First-principles data

Calculations on a substitutional Br impurity at the Te site in ordered Bi2Te0.5Se0.5 (space group P-3m1) (16.7% Br doping) with PBEsol (remark: doubtful) yield a DOS near E_F (about ±0.4 eV) of 0.425 states/eV per atom.
Calculations on Pt3 S2 Se4 (space group P-3m1) with GFN1-xTB (tight binding) yield a DOS near E_F (about ±0.4 eV) of 0.316 states/eV per atom.
With revPBE, we obtain for Ge1 Hf2 (space group I4/mcm) a DOS near E_F (about ±0.4 eV) of 0.419 states/eV per atom.
Calculations on a substitutional Ti impurity at the W site (site 1 of 7) in N8 Ta1 W7 (space group Pm) (1 of 14 replaced) with r2SCAN yield a DOS near E_F (about ±0.4 eV) of 0.419 states/eV per atom.
With LDA, we obtain for TaNb (space group R-3m) a DOS near E_F (about ±0.4 eV) of 1.302 states/eV per atom.
With PBEsol, we obtain for a neutral La vacancy in LaIrSi3 (space group I4mm) (25-atom cell) a DOS near E_F (about ±0.4 eV) of 0.330 states/eV per atom.
With PBEsol, we obtain for a substitutional La impurity at the Th site in Cu2 Si2 Th1 (space group I4/mmm) (1 of 5 replaced) a DOS near E_F (about ±0.4 eV) of 0.278 states/eV per atom.
Calculations on B substituting for Si (site 4 of 5) in SnSi5 (space group P-3m1) (1 in 30) with PBEsol yield a DOS near E_F (about ±0.4 eV) of 0.086 states/eV per atom.
With PBEsol, we obtain for a neutral Cu interstitial in GeSi3C3Sn (space group P3m1) (32-atom cell) a DOS near E_F (about ±0.4 eV) of 0.152 states/eV per atom.
Calculations on neutral interstitial O in Au1 In2 (space group P4/nmm) (cell size N_atoms = 24) with PBE yield a DOS near E_F (about ±0.4 eV) of 0.370 states/eV per atom.
Calculations on Mo1 N2 Ti1 (space group P-3m1) with vdW-DF-C09 yield a DOS near E_F (about ±0.4 eV) of 0.339 states/eV per atom.
Calculations on As2 Cu2 Sr1 (space group P-3m1) with r2SCAN yield a DOS near E_F (about ±0.4 eV) of 0.621 states/eV per atom.
Calculations on Nb3 V1 (space group Fm-3m) with PBE yield a DOS near E_F (about ±0.4 eV) of 1.496 states/eV per atom, a highest Γ-point phonon frequency of the simulation cell of 223.1 cm^-1, a polarization-averaged intraband plasma energy of 7.890 eV, a mean ρ_0 × λ over crystal directions of 4.255 10⁻¹⁶ Ω m² and a mixing energy relative to V and Nb in the Im-3m structure of 47.34 meV atom⁻¹.
Calculations on CsCl-type LiAg (space group Pm-3m) with WC (remark: doubtful) yield a DOS near E_F (about ±0.4 eV) of 0.260 states/eV per atom.
Calculations on a neutral Si vacancy (site 2 of 4) in Pd2 Si4 Ti1 Zr1 (space group Pm) (cell size N_atoms = 32) with r2SCAN yield a DOS near E_F (about ±0.4 eV) of 0.456 states/eV per atom.
Calculations on Y3Fe2 (space group P63/m) with PBEsol (remark: doubtful) yield a DOS near E_F (about ±0.4 eV) of 1.165 states/eV per atom and a maximum atom-resolved spin moment of 0.990 μB.
With PBEsol, we obtain for neutral Mg on the Sn site in Li1 Mg1 Pt1 Sn1 (space group F-43m) (cell size N_atoms = 32) a DOS near E_F (about ±0.4 eV) of 0.255 states/eV per atom.
Calculations on TaCoW2 (space group F-43m) with PBEsol (remark: not the ground state) yield a DOS near E_F (about ±0.4 eV) of 0.783 states/eV per atom, a spin polarization near E_F of -0.92 % and a maximum atom-resolved spin moment of 1.320 μB.
Calculations on Ag1 Y1 (space group Pm-3m) with r2SCAN yield a DOS near E_F (about ±0.4 eV) of 0.718 states/eV per atom.
Calculations on L12 Cu3Ag (space group Pm-3m) with PBEsol yield a DOS near E_F (about ±0.4 eV) of 0.309 states/eV per atom and a mixing energy relative to Ag and Cu in the Fm-3m structure of 83.34 meV atom⁻¹.
With PBE, we obtain for a substitutional Nb impurity at the Ti site (site 1 of 3) in Ti5Al2C3 MAX phase (20% Nb doping) a DOS near E_F (about ±0.4 eV) of 0.368 states/eV per atom.
With r2SCAN, we obtain for As1 Fe2 (space group P4/nmm) a DOS near E_F (about ±0.4 eV) of 0.764 states/eV per atom, a spin polarization near E_F of -34.85 % and a maximum atom-resolved spin moment of 2.760 μB. As measured, it has an ordered moment of 2.05 μB (Cu2Sb type, for Fe, M(II) site).
With LAK, we obtain for a neutral Y-on-Au antisite in YAu4Ag (space group F-43m) (24-atom cell) a DOS near E_F (about ±0.4 eV) of 0.399 states/eV per atom.
With PBE, we obtain for Bi substituting for Nb in NbO (space group Pm-3m) (1 in 12) a DOS near E_F (about ±0.4 eV) of 0.405 states/eV per atom.
With SCAN, we obtain for a substitutional Zr impurity at the Ti site (site 2 of 3) in Ge1 Si3 Ta1 Ti3 (space group Pmm2) (ε_biaxial = -1.2%, strain plane (001) in the ordered-cell basis, Zr doping level 16.7%) a DOS near E_F (about ±0.4 eV) of 0.495 states/eV per atom.
With TPSS, we obtain for In2 N4 Sc1 Y1 (space group P4/mmm) a DOS near E_F (about ±0.4 eV) of 0.013 states/eV per atom.
Calculations on Fe substituting for Co in HfMnCoNi (space group F-43m) (25% Fe) with PBE yield a DOS near E_F (about ±0.4 eV) of 0.842 states/eV per atom, a spin polarization near E_F of -13.61 %, a cell spin magnetic moment of 17.13 μB and a maximum atom-resolved spin moment of 3.038 μB.
Calculations on Ga substituting for Ge in Zr5Ge3 (space group P63/mcm) (8.33% Ga) with PBE yield a DOS near E_F (about ±0.4 eV) of 0.554 states/eV per atom.
Calculations on Ge2 Si2 Ti1 Zr1 (space group F222) with r2SCAN yield a DOS near E_F (about ±0.4 eV) of 0.338 states/eV per atom.
With PBEsol, we obtain for a neutral Ti vacancy (site 2 of 2) in N7 Ti4 Zr3 (space group C2/m) (cell size N_atoms = 42) a DOS near E_F (about ±0.4 eV) of 0.355 states/eV per atom.
With r2SCAN, we obtain for a substitutional Sb impurity at the W site in delta-WN (space group P-6m2) (12.5% Sb doping) a DOS near E_F (about ±0.4 eV) of 0.188 states/eV per atom.
Calculations on Al2 Nb1 Ni1 (space group I-4m2) with r2SCAN yield a DOS near E_F (about ±0.4 eV) of 0.793 states/eV per atom.